First-principles data

Crystal & Symmetry & Case & Theory & Remark & Result \\
\hline
AlW$_2$N & P6$_3$/mmc & - & PBEsol & - & unit-cell parameter a 2.812 angstrom; lattice constant c 14.77 angstrom \\
Ga$_4$InAs$_5$ & Cm & point defect C$_{As}$ (site 2 of 5), 1 out of 15 & PBE & - & unit-cell parameter a 7.081 angstrom; lattice constant b 4.089 angstrom; lattice constant c 16.79 angstrom; mean distance between the dopant and its 4 nearest neighbours 2.160 angstrom; volume change per atom -4.333 % \\
M'-yttrium tantalate & P2/c & point defect W$_{Ta}$, 1 out of 4 & PBEsol & - & unit-cell parameter a 5.106 angstrom; lattice constant b 5.430 angstrom; lattice constant c 5.275 angstrom; mean distance between the dopant and its 6 nearest neighbours 2.005 angstrom; volume change per atom -0.095 % \\
D019 Co$_3$Nb & - & vanadium on the Nb site, 25% V substitution & PBE & doubtful & unit-cell parameter a 5.142 angstrom; lattice constant c 4.141 angstrom; mean distance between the dopant and its 12 nearest neighbours 2.554 angstrom; volume change per atom -0.971 % \\